Simulation summary

Formula; Space group; Theory; Mass density [g/cm³]; Energy relative to competing phases [meV atom⁻¹]
monoclinic Li4Co3Ti3O7(TeO6)(TeO3); Cm; r²SCAN+U; 4.66; 54